1. (2×2)-O/Ru(0001) (0.25 ML, hcp hollow), P atom (bonded to 3 Cl, and to Ru of the surface) of intact adsorbed PCl3, areal coverage of 0.99 per square nanometer: RPBE ΔSCF on r2SCAN+rVV10 geometries (remark: not checked against measurements; at best metastable, as a reacted form is lower) EB(P 2p3/2) + Φ(adsorbate-free surface) − EB(P 2p3/2 of P bonded to 3 Cl in gas-phase PCl3) -2.62 eV
2. amorphous SiO2 with 4.1 OH per nm², P atom (in ClP; bonded to Cl, and to 2 O of the surface) of the adsorbed product of the step O-H* + O-PCl2* → (O)2PCl* + HCl (earlier: PCl3 binds at O-H and loses Cl as HCl), coverage 0.69 per nm²: PBEsol ΔSCF on r2SCAN+rVV10 geometries (remark: not checked against measurements; one small patch, and a learned potential made the glass; the surface is metastable, as it has a lower form; the product may have lower forms) ΔEB(P 2p3/2) relative to P bound to 3 Cl in PCl3(g) -0.64 eV